Computed values

Calculations on the reaction O-H* + RuCp2 → O-Ru(C5H5)* + CpH (RuCp2 = bis(cyclopentadienyl)ruthenium) at a full inhibitor layer of acetic acid (bound by AcOH + OH* → C2H3O2* + H2O; 0.7 per nm²) on methylated amorphous SiO2 (a model of SiOCH), with 2.8 Si-CH3 and 1.4 OH per nm² (1.45 nm² cell, gas at 10 Pa) with transition-state theory on rev-vdW-DF2//r2SCAN+rVV10 (remark: not checked against measurements; one patch of a glass that a learned potential made; the slab may have a lower form; with estimated vibrations) yield a log10(r_net / s⁻¹) per site at 150 °C, competing reactions neglected of -25.6, a log10(r_net / s⁻¹) per site at 250 °C, competing reactions neglected of -19.9 and a log10(r_net / s⁻¹) per site at 350 °C, competing reactions neglected of -16.1. Calculations on the reaction O-H* + TiCl4 → O-TiCl3* + HCl at a full inhibitor layer of bis(dimethylamino)dimethylsilane (bound by SiMe2(NMe2)2 + H* → SiC4H12N* + C2H7N; 2.0 per nm²) on amorphous TiO2 with 4.1 OH/nm² (1.46 nm² cell, gas at 10 Pa) with transition-state theory on r2SCAN+rVV10 (remark: not checked against measurements; from a constrained structure, not a true saddle; one patch of a glass that a learned potential made; the products lie above the transition state; with estimated vibrations) yield a log10(r_net / s⁻¹) per site at 150 °C, competing reactions neglected of -3.1, a log10(r_net / s⁻¹) per site at 250 °C, competing reactions neglected of -2.1 and a log10(r_net / s⁻¹) per site at 350 °C, competing reactions neglected of -1.3. With transition-state theory on r2SCAN+rVV10, we obtain for the reaction O-H* + MoCl5 → O-MoCl4* + HCl on amorphous HfO2 with 6.7 OH/nm² (1.19 nm² cell, gas at 10 Pa) (remark: this method missed its lab check on sticking probabilities; includes a rearrangement of the surface; one patch of a glass that a learned potential made; other bonds change too; the saddle may be that of another motion; with estimated vibrations) a log10(r_net / s⁻¹) per site at 150 °C, competing reactions neglected of 0.7, a log10(r_net / s⁻¹) per site at 250 °C, competing reactions neglected of 2.9, a log10(r_net / s⁻¹) per site at 350 °C, competing reactions neglected of 3.9 and a log10(r_net / s⁻¹) per site at 450 °C, competing reactions neglected of 4.1. Calculations on the reaction C5H13O2Si* + H2O → C5H14O3Si + H* at a full inhibitor layer of trimethoxy(propyl)silane (bound by Si(nPr)(OMe)3 + H* → SiC5H13O2* + CH4O; 1.6 per nm²) on amorphous Ta2O5 with 4.7 OH/nm² (1.27 nm² cell, gas at 10 Pa) with transition-state theory on HSE06-D3(BJ)//r2SCAN+rVV10 (remark: r2SCAN+rVV10 missed its lab check on layers' densities and losses; one patch of a glass that a learned potential made; other bonds change too; the loss may only thin the layer; the slab has a lower form; with estimated vibrations) yield a log10(r_net / s⁻¹) per site at 150 °C, competing reactions neglected of -24.2, a log10(r_net / s⁻¹) per site at 250 °C, competing reactions neglected of -19.4, a log10(r_net / s⁻¹) per site at 350 °C, competing reactions neglected of -16.2 and a log10(r_net / s⁻¹) per site at 450 °C, competing reactions neglected of -13.8. Calculations on the reaction HexSH → SH* + C6H13* (HexSH = hexanethiol) on clean Cu(111) (0.88 nm² cell, gas at 10 Pa) with transition-state theory on r2SCAN+rVV10 (remark: this method missed its lab check on sticking probabilities; crowded by its periodic images; the product can fall back, so it assumes a further step that takes 1 s; with estimated vibrations) yield a log10(r_net / s⁻¹) per site at 150 °C, competing reactions neglected of 2.1, a log10(r_net / s⁻¹) per site at 250 °C, competing reactions neglected of 0.7, a log10(r_net / s⁻¹) per site at 350 °C, competing reactions neglected of -1.7 and a log10(r_net / s⁻¹) per site at 450 °C, competing reactions neglected of -3.4. Calculations on the reaction Mo(NtBu)2(NMe2)2 → Mo(NtBu)(NMe2)2* + NtBu* (Mo(NtBu)2(NMe2)2 = bis(tert-butylimido)bis(dimethylamido)molybdenum) at a full inhibitor layer of acetic acid (bound by AcOH → C2H3O2* + ½ H2; 7.4 per nm²), less one molecule per cell, on clean W(110) (1.48 nm² cell, gas at 10 Pa) with transition-state theory on optB88-vdW//r2SCAN+rVV10 (remark: not checked against measurements; a surface atom is drawn up, over an unknown barrier; from a constrained structure, not a true saddle; the final products' energy is unknown; the inhibitors move aside, over an unknown barrier; with estimated vibrations) yield a log10(r_net / s⁻¹) per site at 150 °C, competing reactions neglected of -96.7, a log10(r_net / s⁻¹) per site at 250 °C, competing reactions neglected of -79.5 and a log10(r_net / s⁻¹) per site at 350 °C, competing reactions neglected of -67.8. With transition-state theory on HSE06-D3(BJ)//r2SCAN+rVV10, we obtain for the reaction AsH3 → AsH2* + H* on bare (100)-oriented Si0.5Ge0.5 surface reconstructed into a p(2×2) pattern of tilted dimers (1.22 nm² cell, gas at 10 Pa) (remark: r2SCAN+rVV10 missed its lab check on sticking probabilities; a by-product's leaving isn't counted; a lower path may exist; one random arrangement of the alloy; the product can fall back, so it assumes a further step that takes 1 s) a log10(r_net / s⁻¹) per site at 150 °C, competing reactions neglected of 4.5, a log10(r_net / s⁻¹) per site at 250 °C, competing reactions neglected of 4.4, a log10(r_net / s⁻¹) per site at 350 °C, competing reactions neglected of 3.2 and a log10(r_net / s⁻¹) per site at 450 °C, competing reactions neglected of 1.2. Calculations on the reaction Ru(tmm)(CO)3 → Ru(tmm)(CO)2* + CO* (Ru(tmm)(CO)3 = tricarbonyl(trimethylenemethane)ruthenium) at a full inhibitor layer of ethanol (bound by EtOH → C2H5O* + ½ H2; 5.7 per nm²), less one molecule per cell, on clean Ru(0001) (1.57 nm² cell, gas at 10 Pa) with transition-state theory on r2SCAN+rVV10 (remark: not checked against measurements; from a constrained structure, not a true saddle; the inhibitors move aside, over an unknown barrier; the rate leaves out the wait in a deeper state, so may be far too fast; the top may be a constrained point on the way into the layer; with estimated vibrations) yield a log10(r_net / s⁻¹) per site at 150 °C, competing reactions neglected of -4.5, a log10(r_net / s⁻¹) per site at 250 °C, competing reactions neglected of -4.0 and a log10(r_net / s⁻¹) per site at 350 °C, competing reactions neglected of -3.6. With transition-state theory on optB88-vdW//r2SCAN+rVV10, we obtain for the reaction O-H* + HfCp(NMe2)3 → O-Hf(NMe2)3* + CpH (HfCp(NMe2)3 = (cyclopentadienyl)tris(dimethylamido)hafnium) on hydroxylated monoclinic ZrO2(-111), with 4.5 bridging OH per nm² (1.33 nm² cell, gas at 10 Pa) (remark: r2SCAN+rVV10 missed its lab check on sticking probabilities; a lower, reacted state exists; includes a rearrangement of the surface; other bonds change too; with estimated vibrations) a log10(r_net / s⁻¹) per site at 150 °C, competing reactions neglected of 2.1, a log10(r_net / s⁻¹) per site at 250 °C, competing reactions neglected of 0.6, a log10(r_net / s⁻¹) per site at 350 °C, competing reactions neglected of -0.5 and a log10(r_net / s⁻¹) per site at 450 °C, competing reactions neglected of -1.2. Calculations on the reaction O-H* + Si2H6 → O-SiH2(SiH3)* + H2 on amorphous Al2O3 with 7.2 OH per nm² (1.11 nm² cell, gas at 10 Pa) with transition-state theory on r2SCAN+rVV10 (remark: this method missed its lab check on sticking probabilities; includes a surface proton's move; one patch of a glass that a learned potential made; the slab has a lower form; with estimated vibrations) yield a log10(r_net / s⁻¹) per site at 150 °C, competing reactions neglected of -5.0, a log10(r_net / s⁻¹) per site at 250 °C, competing reactions neglected of -4.2, a log10(r_net / s⁻¹) per site at 350 °C, competing reactions neglected of -3.6 and a log10(r_net / s⁻¹) per site at 450 °C, competing reactions neglected of -3.2. With transition-state theory on r2SCAN+rVV10, we obtain for the reaction HfCl4 → HfCl3* + Cl* (opening one of the surface's Si-N bonds) on amorphous Si3N4 slab terminated by F (4.3 per nm²) and NH (4.3 per nm²) (1.16 nm² cell, gas at 10 Pa) (remark: this method missed its lab check on sticking probabilities; its edge-sharing tetrahedra may be unusually reactive; one patch of a glass that a learned potential made; the product can fall back, so it assumes a further step that takes 1 s; the saddle covers only part of the step; the slab has a lower form; with estimated vibrations) a log10(r_net / s⁻¹) per site at 150 °C, competing reactions neglected of -8.8, a log10(r_net / s⁻¹) per site at 250 °C, competing reactions neglected of -9.8, a log10(r_net / s⁻¹) per site at 350 °C, competing reactions neglected of -10.5 and a log10(r_net / s⁻¹) per site at 450 °C, competing reactions neglected of -11.0. Calculations on the reaction MoO2Cl2 → MoO2Cl2* (between the inhibitors) at a full inhibitor layer of pivalic acid (bound by tBuCOOH → C5H9O2* + ½ H2; 3.9 per nm²), less one molecule per cell, on bare TiN(100) (1.78 nm² cell, gas at 10 Pa) with transition-state theory on r2SCAN+rVV10 (remark: not checked against measurements; from a constrained structure, not a true saddle; the adsorbed precursor is ionized, so this holds only at about one per cell; the top may be a constrained point on the way into the layer; with estimated vibrations) yield a log10(r_net / s⁻¹) per site at 250 °C, competing reactions neglected of 3.2, a log10(r_net / s⁻¹) per site at 400 °C, competing reactions neglected of 2.1 and a log10(r_net / s⁻¹) per site at 550 °C, competing reactions neglected of 1.5.